Calculated properties

## AgGaSeTe (space group Cc, no. 9)
HSE06 results
distance from gallium to the closest atom in its first coordination shell: 2.442 Å
longest Ga bond length in the first coordination shell: 2.630 Å

## CaAuInGa (space group C2/m, no. 12)
r2SCAN results
distance from gallium to the closest atom in its first coordination shell: 2.683 Å
longest Ga bond length in the first coordination shell: 3.063 Å

## GaAl3N4 (space group Cm, no. 8)
r2SCAN results
distance from gallium to the closest atom in its first coordination shell: 1.934 Å
longest Ga bond length in the first coordination shell: 1.955 Å

## GaSF (space group R3m, no. 160), under 8 GPa pressure
HSE06+D3 results
remark: doubtful: two programs disagree under rVV10
distance from gallium to the closest atom in its first coordination shell: 1.756 Å
longest Ga bond length in the first coordination shell: 1.756 Å